MoSn2 (space group P6222) by vdW-DF-cx → formation enthalpy -0.02 eV atom⁻¹
NaNd(CO3)2 (space group #26) by r²SCAN+rVV10 → mass per unit volume 4.21 g/cm3, energy relative to the most stable decomposition products -45 meV per atom
(010)-oriented Ti5ON4 surface (space group #71) by r²SCAN → surface energy γ 1.39 J/m²
HfNi2B2 (space group C2/c) by r²SCAN → mass per unit volume 10.14 g/cm3, energy relative to the most stable decomposition products 128 meV per atom, cohesive energy 6.19 eV atom⁻¹, total DOS at the Fermi energy 0.58 per eV per atom
Cr2TiTe4 (space group #12) by GGA-PBEsol → average transport spin polarization P (phonon scattering only) 31 %, maximum current spin polarization in any direction (electron–phonon scattering only) 53 %, abs(mean current spin polarization), e–ph scattering only 31 %, lowest principal resistivity ρ_min at 300 K (phonon scattering only) 81.13 micro-ohm cm
CaY2O4 (space group #227) by PBE0 → theoretical minimum direct energy gap 6.65 eV, mass per unit volume 4.25 g/cm3, energy relative to the most stable decomposition products 45 meV per atom
mawsonite (Cu6Fe2SnS8) by r²SCAN → maximum local magnetic moment 3.14 μ_B, magnetization 0.00 T, ferromagnetic stabilization energy relative to the lowest competing magnetic order -215 meV per magnetic atom
(01-18)-oriented Mn2Pd4AlSn surface (space group #166) by r²SCAN → surface energy γ 1.27 J/m²
K4Hf5O12 (space group P-3m1) by AMSET (on r²SCAN's bands) → electron drift mobility in the photodiode 11.4 cm²/(V s), μp in the photodiode 5.1 cm²/(V s)
alpha-Zn3V2O8 by derived from AMSET without the carriers' screening of phonons (r²SCAN's bands fitted to HSE06's, with spin-orbit coupling), and from the phonons' Boltzmann equation (r²SCAN) → peak n-type ZT at 900 K with the lattice thermal conductivity scaled from 300 K 0.095
(10-11)-oriented ScCu3Al2 surface (space group #164) by r²SCAN → surface energy γ 1.49 J/m²
Li2V4O11 (space group C2) by DD-r²SCANH → Eg^dir − Eg (DD-r2SCANH) 0.48 eV